Simulation summary

crystal, space group, method, calculated bandgap energy [eV]
InAgSiS4, "I-4, no. 82", an optimally tuned hybrid with spin-orbit coupling, 3.54